Computed values

a-In–Ga–Zn–O with cation ratio In:Ga:Zn = 4:1:1, In atom (bonded to 5 O; 3.17 Å from the defect) at an O vacancy holding two H (charge 0; as two H on metals; the missing O was bonded to 4 In; nearest metals In at 2.1 Å, In at 2.2 Å, In at 2.3 Å, In at 2.4 Å and Ga at 3.2 Å) | DFT (r2SCAN) (remark: such values missed their lab check, which had only other elements; a learned potential made the glass) | quadrupole coupling C_Q of ¹¹⁵In 212 MHz | field-gradient asymmetry η 0.80
amorphous In-Zn oxide (In:Zn = 5:1), In atom (neighbours O at 2.12, 2.17, 2.18, 2.22 and 2.38 Å; H at 1.95 Å; nearest metal In at 3.06 Å; 1.92 Å from the defect) at an O vacancy holding one H (charge +1; as H on metal; the missing O was bonded to 3 In; nearest metals In at 1.9 Å, In at 2.0 Å, In at 2.1 Å, In at 3.6 Å and In at 3.7 Å) | DFT (r2SCAN) (remark: such values missed their lab check, which had only other elements; a learned potential made the glass) | quadrupole coupling C_Q of ¹¹⁵In 175 MHz | field-gradient asymmetry η 0.19
a-In–Ga–Zn–O with cation ratio In:Ga:Zn = 3:1:1, In atom (bonded to 4 O; to 5 O without the defect; 2.72 Å from the defect) at an O vacancy (charge +2; the missing O was bonded to 4 In; nearest metals In at 2.2 Å, In at 2.5 Å, In at 2.6 Å, In at 2.7 Å and In at 3.1 Å) | DFT (r2SCAN) (remark: such values missed their lab check, which had only other elements; a learned potential made the glass) | quadrupole coupling C_Q of ¹¹⁵In -194 MHz | field-gradient asymmetry η 0.38
a-In–Ga–Zn–O with cation ratio In:Ga:Zn = 3:1:2, In atom (bonded to 6 O; 2.79 Å from the defect) at an O vacancy with one H 3.3 Å away (charge -1; as H on metal; the missing O was bonded to 3 In and 1 Zn; the metals nearest to the vacant site are In at 1.7 Å, In at 2.1 Å, In at 2.5 Å, In at 2.7 Å and Zn at 3.7 Å) | LAK on r2SCAN geometries (remark: such values missed their lab check, which had only other elements; a learned potential made the glass; it may ionize in a larger cell; metals trap two of the electrons, and in HSE06 such forms are almost never as stable as charge +1) | quadrupole coupling C_Q of ¹¹⁵In -174 MHz
a-In–Ga–Zn–O with cation ratio In:Ga:Zn = 5:1:6, In atom (bonded to 5 O at 2.09 to 2.19 Å), no defects, quench #5 | HSE06 on r2SCAN geometries (remark: such values missed their lab check, which had only other elements; a learned potential made the glass) | quadrupole coupling C_Q of ¹¹⁵In 155 MHz
amorphous indium-gallium oxide (2:1 In:Ga), In atom (bonded to 6 O at 2.07 to 2.29 Å), no defects, quench #5 | HSE06 on r2SCAN geometries (remark: such values missed their lab check, which had only other elements; a learned potential made the glass) | quadrupole coupling C_Q of ¹¹⁵In -192 MHz
amorphous indium-zinc oxide (2:1 In:Zn), In atom (bonded to 6 O; to 5 O without the defect; 2.70 Å from the defect) at interstitial H (charge +1; as a hydroxyl; nearest metals In at 2.6 Å, In at 2.6 Å, In at 2.6 Å, In at 2.7 Å and Zn at 2.8 Å) | DFT (r2SCAN) (remark: such values missed their lab check, which had only other elements; a learned potential made the glass; includes a lasting rearrangement of the glass) | quadrupole coupling C_Q of ¹¹⁵In 261 MHz | field-gradient asymmetry η 0.41
a-In–Ga–Zn–O with cation ratio In:Ga:Zn = 2:1:3, In atom (bonded to 5 O; 3.85 Å from the defect) at an O vacancy holding one H (charge -1; as H on metal; the missing O was bonded to 1 In and 3 Zn; nearest metals In at 1.6 Å, Zn at 2.0 Å, Zn at 2.0 Å, Zn at 2.2 Å and Zn at 3.1 Å) | LAK on r2SCAN geometries (remark: such values missed their lab check, which had only other elements; a learned potential made the glass; it may ionize in a larger cell; metals trap two of the electrons, and in HSE06 such forms are almost never as stable as charge +1) | quadrupole coupling C_Q of ¹¹⁵In 126 MHz
InGaZnO4 in the amorphous phase, In atom (with a share of the trapped electrons; neighbours O at 2.18, 2.48 and 2.50 Å; nearest metal Zn at 3.24 Å; 2.26 Å from the defect) at an O vacancy holding two H (charge 0; as one H on metal and a hydroxyl; the missing O was bonded to 3 In; nearest metals In at 2.0 Å, In at 2.2 Å, In at 2.3 Å, Zn at 3.0 Å and In at 3.2 Å) | DFT (r2SCAN) (remark: such values missed their lab check, which had only other elements; a learned potential made the glass; includes a lasting rearrangement of the glass) | quadrupole coupling C_Q of ¹¹⁵In -333 MHz | field-gradient asymmetry η 0.22
a-In–Ga–Zn–O with cation ratio In:Ga:Zn = 10:1:1, In atom (bonded to 6 O at 2.07 to 2.38 Å), no defects, quench #5 | DFT (r2SCAN) (remark: such values missed their lab check, which had only other elements; a learned potential made the glass) | quadrupole coupling C_Q of ¹¹⁵In 136 MHz | field-gradient asymmetry η 0.84
amorphous In-Ga-Zn oxide (In:Ga:Zn = 1:4:1), In atom (bonded to 5 O; 3.87 Å from the defect) at interstitial H (charge +1; as a hydroxyl; nearest metals Ga at 2.4 Å, Zn at 2.5 Å, Ga at 3.1 Å, Ga at 3.2 Å and Ga at 3.3 Å) | LAK on r2SCAN geometries (remark: such values missed their lab check, which had only other elements; a learned potential made the glass; includes a lasting rearrangement of the glass) | quadrupole coupling C_Q of ¹¹⁵In 251 MHz
amorphous In-Ga-Zn oxide (In:Ga:Zn = 3:2:1), In atom (bonded to 6 O at 2.06 to 2.21 Å), defect-free, quenched sample 7 | DFT (r2SCAN) (remark: such values missed their lab check, which had only other elements; a learned potential made the glass) | quadrupole coupling C_Q of ¹¹⁵In 138 MHz | field-gradient asymmetry η 0.87
amorphous indium-zinc oxide (1:1 In:Zn), In atom (bonded to 6 O; to 5 O without the defect; 2.49 Å from the defect) at interstitial H (charge -1; as a hydroxyl; nearest metals Zn at 2.3 Å, In at 2.5 Å, Zn at 2.5 Å, Zn at 2.7 Å and In at 3.0 Å) | DFT (r2SCAN) (remark: such values missed their lab check, which had only other elements; a learned potential made the glass; it may ionize in a larger cell; metals trap two of the electrons, and in HSE06 such forms are almost never as stable as charge +1; includes a lasting rearrangement of the glass) | quadrupole coupling C_Q of ¹¹⁵In 82 MHz | field-gradient asymmetry η 0.85
a-In–Ga–Zn–O with cation ratio In:Ga:Zn = 2:1:1, In atom (bonded to 6 O; 3.32 Å from the defect) at an O vacancy with one H 2.6 Å away (charge -1; as H on metal; the missing O was bonded to 3 In; the metals nearest to the vacant site are In at 1.7 Å, In at 1.8 Å, In at 2.3 Å, In at 3.1 Å and Ga at 3.4 Å) | DFT (r2SCAN) (remark: such values missed their lab check, which had only other elements; a learned potential made the glass; it may ionize in a larger cell; metals trap two of the electrons, and in HSE06 such forms are almost never as stable as charge +1) | quadrupole coupling C_Q of ¹¹⁵In 221 MHz | field-gradient asymmetry η 0.81
amorphous indium-zinc oxide (1:2 In:Zn), In atom (bonded to 5 O and 1 H; to 6 O without the defect; 1.96 Å from the defect) at an O vacancy holding one H (charge -1; as H on metal; the missing O was bonded to 2 In and 2 Zn; nearest metals Zn at 1.9 Å, In at 2.1 Å, In at 2.3 Å, Zn at 2.7 Å and Zn at 3.2 Å) | DFT (r2SCAN) (remark: such values missed their lab check, which had only other elements; a learned potential made the glass; it may ionize in a larger cell; metals trap two of the electrons, and in HSE06 such forms are almost never as stable as charge +1) | quadrupole coupling C_Q of ¹¹⁵In -109 MHz | field-gradient asymmetry η 0.81
amorphous In-Ga oxide (In:Ga = 1:1), In atom (bonded to 4 O; to 5 O without the defect; 3.89 Å from the defect) at an O vacancy with one H 3.3 Å away (charge -1; as H on metal; the missing O was bonded to 1 In and 2 Ga; the metals nearest to the vacant site are In at 1.5 Å, Ga at 1.7 Å, Ga at 2.7 Å, Ga at 3.5 Å and In at 3.7 Å) | HSE06 on r2SCAN geometries (remark: such values missed their lab check, which had only other elements; a learned potential made the glass; metals trap two of the electrons, and in HSE06 such forms are almost never as stable as charge +1) | quadrupole coupling C_Q of ¹¹⁵In 279 MHz
a-In–Ga–Zn–O with cation ratio In:Ga:Zn = 2:3:1, In atom (bonded to 6 O; 3.73 Å from the defect) at an O vacancy (charge 0; the missing O was bonded to 2 In and 2 Ga; nearest metals Ga at 1.7 Å, In at 1.9 Å, Ga at 2.6 Å, In at 2.7 Å and Ga at 3.6 Å) | DFT (r2SCAN) (remark: such values missed their lab check, which had only other elements; a learned potential made the glass) | quadrupole coupling C_Q of ¹¹⁵In -265 MHz | field-gradient asymmetry η 0.89
amorphous In-Ga oxide (In:Ga = 3:1), In atom (bonded to 6 O; 3.93 Å from the defect) at an O vacancy holding one H (charge -1; as H on metal; the missing O was bonded to 4 In; nearest metals In at 1.7 Å, In at 2.3 Å, In at 2.4 Å, In at 2.7 Å and In at 3.2 Å) | LAK on r2SCAN geometries (remark: such values missed their lab check, which had only other elements; a learned potential made the glass; it may ionize in a larger cell; metals trap two of the electrons, and in HSE06 such forms are almost never as stable as charge +1) | quadrupole coupling C_Q of ¹¹⁵In -134 MHz
a-In–Ga–Zn–O with cation ratio In:Ga:Zn = 2:1:2, In atom (bonded to 5 O; 2.78 Å from the defect) at an O vacancy holding one H (charge +1; as H on metal; the missing O was bonded to 1 In and 3 Zn; nearest metals Zn at 1.9 Å, Zn at 2.3 Å, Zn at 2.5 Å, In at 2.8 Å and Zn at 3.8 Å) | HSE06 on r2SCAN geometries (remark: such values missed their lab check, which had only other elements; a learned potential made the glass; the sign means little, as η is near 1) | quadrupole coupling C_Q of ¹¹⁵In 349 MHz
amorphous In-Ga-Zn oxide (In:Ga:Zn = 5:1:3), In atom (bonded to 5 O; to 6 O without the defect; 2.29 Å from the defect) at an O vacancy holding one H (charge +1; as H on metal; the missing O was bonded to 1 In, 1 Ga and 1 Zn; nearest metals Ga at 1.7 Å, Zn at 1.8 Å, In at 2.3 Å, Zn at 3.4 Å and In at 3.5 Å) | LAK on r2SCAN geometries (remark: such values missed their lab check, which had only other elements; a learned potential made the glass) | quadrupole coupling C_Q of ¹¹⁵In 265 MHz
In2O3 in the amorphous phase, In atom (bonded to 5 O; to 6 O without the defect; 2.45 Å from the defect) at an O vacancy holding two H (charge +2; as one H on metal and a hydroxyl; the missing O was bonded to 3 In; nearest metals In at 2.2 Å, In at 2.3 Å, In at 2.4 Å, In at 3.2 Å and In at 3.2 Å) | HSE06 on r2SCAN geometries (remark: such values missed their lab check, which had only other elements; a learned potential made the glass) | quadrupole coupling C_Q of ¹¹⁵In 250 MHz
amorphous indium-gallium oxide (1:5 In:Ga), In atom (bonded to 5 O; 3.07 Å from the defect) at interstitial H (charge -1; as a hydroxyl; nearest metals Ga at 2.5 Å, In at 2.7 Å, Ga at 2.7 Å, Ga at 2.9 Å and Ga at 2.9 Å) | DFT (r2SCAN) (remark: such values missed their lab check, which had only other elements; a learned potential made the glass; metals trap two of the electrons, and in HSE06 such forms are almost never as stable as charge +1; the sign means little, as η is near 1) | quadrupole coupling C_Q of ¹¹⁵In 238 MHz | field-gradient asymmetry η 0.90
amorphous indium-gallium oxide (1:2 In:Ga), In atom (bonded to 6 O; to 5 O without the defect; 2.96 Å from the defect) at interstitial H (charge -1; as a hydroxyl; nearest metals Ga at 2.3 Å, Ga at 2.5 Å, Ga at 2.5 Å, Ga at 2.6 Å and In at 3.0 Å) | HSE06 on r2SCAN geometries (remark: such values missed their lab check, which had only other elements; a learned potential made the glass; metals trap two of the electrons, and in HSE06 such forms are almost never as stable as charge +1; includes a lasting rearrangement of the glass) | quadrupole coupling C_Q of ¹¹⁵In -326 MHz